When Ruddlesden–Popper Sr3Ti2O7 (applied [100]–[001] shear of +0.75%) is calculated with RS-DDH, the computed smallest direct gap is 4.091 eV.
We ran GFN1-xTB (tight binding) on zirconium triselenide in No. 11 (-2% strain applied along the [010] axis) and found that its computed band gap is 0.00 eV. In the lab, unstrained ZrSe3 (ZrSe3 type, P21/m) shows an optical gap of 1.25 eV.
When ZrPtSn in F-43m (-1.5% uniaxial strain along [001]) is calculated with DFT (PBEsol), the energy relative to the unstrained cell is 2.555 meV/atom and the uniaxial stress, positive in tension is -2.465 GPa.
When ZnHgPb2O6 in No. 146 is calculated with DFT (PBEsol), the lowest optical phonon at the zone centre (negative if imaginary) is 51.08 cm⁻¹.
We ran DFT (PBEsol) on V2CGe in No. 160 and found that its resistivity at 300 K is 21.0 μΩ cm. Measurements on V2CGe (P63/mmc) find a resistivity of 36 μΩ cm (300 K).
We ran r2SCAN meta-GGA on Pt3Rh in No. 194 and found that its resistivity at 300 K is 28.2 μΩ cm.
When PbCd2ZnSe4 in No. 6 (+2.4% (001) biaxial strain) is calculated with HSE06 hybrid DFT, the lowest optical phonon at the zone centre (negative if imaginary) is 23.41 cm⁻¹.
When SrBeSbH in No. 156 (+3% strain applied along the [0001] axis) is calculated with HSE06 hybrid DFT, the mean transverse strain is -0.419 %.
When Ni4TeS3 in No. 6 (-0.75% strain applied along the [100] axis) is calculated with r²SCAN+rVV10, the lowest optical phonon at the zone centre (negative if imaginary) is 72.40 cm⁻¹.
When SnHf2SiO8 in No. 65 is calculated with DFT (PBEsol), the static permittivity is 19.0.
We ran DFT (PBEsol) on Al2SbAs in P4/mmm (+1.2% uniaxial strain along [110]) and found that its volume is 20.9 Å³ per atom.
We ran DFT (PBEsol) on TiW2 in No. 164 and found that its volume is 15.6 Å³ per atom.
When NiCu2Sn in No. 38 is calculated with DFT (PBEsol), the computed band gap is 0.00 eV.
We ran PET-MAD-S 1.6 (machine-learned potential) on YNbP2 in No. 166 and found that its bulk modulus is 121 GPa.
When sodium tetraiodoindate in No. 82 is calculated with r²SCAN+rVV10, the computed smallest direct gap is 3.313 eV.
We ran HSE06 hybrid DFT on TiPdGe in P-62m and found that its density of states within about 0.2 eV of the Fermi level is 0.242 states/eV per atom.
When Ge2SiC in P-4m2 (+2.25% uniaxial strain along [110], other dimensions held) is calculated with r2SCAN meta-GGA, the density of states within about 0.2 eV of the Fermi level is 0.040 states/eV per atom, the energy relative to the unstrained cell is 4.852 meV/atom and the uniaxial stress, positive in tension is 4.269 GPa.
When hafnium monosulfide in No. 109 ((001) plane strained biaxially by -3%, remaining dimensions unchanged) is calculated with r²SCAN+SOC, the energy relative to the unstrained cell is 41.31 meV/atom and the mean in-plane stress, positive in tension is -13.85 GPa.
We ran DFT (PBEsol) on ZrZn5 in P2/m and found that its density of states within about 0.4 eV of the Fermi level is 0.387 states/eV per atom and its highest zone-centre vibration of the computed cell is 233.1 cm⁻¹.
When α-titanium is calculated with EAM (force field), the lowest optical phonon at the zone centre (negative if imaginary) is 148.0 cm⁻¹.
When Ba2CuAuO4 in P4/mmm (-3% biaxial strain in the (100) plane) is calculated with r2SCAN meta-GGA, the density of states within about 0.2 eV of the Fermi level is 0.464 states/eV per atom, the spin polarisation near the Fermi level is -55.10 %, the largest spin moment on one atom is 0.157 μB and the mean in-plane stress, positive in tension is -4.757 GPa.
When CdIn2SiN4 in I-42m (at 10 GPa) is calculated with DD-RSH-CAM, the computed smallest direct gap is 2.550 eV.
When HfZrTiSeS5 in No. 8 is calculated with r²SCAN+D3(BJ), the volume is 22.0 Å³ per atom.
We ran PET-MAD-S 1.6 (machine-learned potential) on wolframite indium niobate (applied [100]–[010] shear of +4.5%) and found that its lowest optical phonon at the zone centre (negative if imaginary) is 113.3 cm⁻¹.
We ran HSE06 hybrid DFT on HgZnSeS in Cc (+1.2% uniaxial strain along [010]) and found that its volume is 24.4 Å³ per atom.
When wurtzite CdS in P63mc is calculated with HSE06 hybrid DFT, the computed smallest direct gap is 1.987 eV. In the lab, it shows a band gap of 2.42 eV (hexagonal).
When AuAg2Zn in No. 123 (constrained to the AuCu2Zn lattice) is calculated with DFT-LDA, the density of states within about 0.2 eV of the Fermi level is 0.272 states/eV per atom and the mean Fermi velocity is 10.85 10⁵ m/s.
When V4WRu in Cmmm (-3% biaxial strain in the (001) plane, other dimensions held) is calculated with HSE06 hybrid DFT, the density of states within about 0.2 eV of the Fermi level is 0.359 states/eV per atom, the energy relative to the unstrained cell is 47.83 meV/atom and the mean in-plane stress, positive in tension is -20.43 GPa.
We ran DFT (PBEsol) on Ge5SSe3Te in R3m (remark: doubtful: it relaxed to a cell whose proportions differ from the given one's by over 8%) and found that its lowest optical phonon at the zone centre (negative if imaginary) is 44.01 cm⁻¹.
We ran SOGGA on ScAgS2 in No. 156 (remark: doubtful: it includes the strain energy of another functional's geometry) and found that its energy of formation is -1.20 eV per atom.
We ran rVV10 on H2AlCl5 in P1 (remark: doubtful) and found that its hole mass (harmonic mean over directions) is 4.757 m_e.
When Mg3HgTe4 in No. 215 (under an applied pressure of 4 GPa) is calculated with HSE06 hybrid DFT, the lattice constant a is 6.301 Å, the density is 5.205 g/cm³, the mean distance to the nearest neighbour is 2.721 Å, the shortest distance from Mg to its first shell of neighbours is 2.713 Å, the longest distance from Mg to its first shell of neighbours is 2.713 Å and the change in volume is -8.401 %.